Task: estimate the PBE result for Be<sub>8</sub>Mn<sub>4</sub>Pd (space group I4/mmm).
Answer: heat of formation 0.09 eV per atom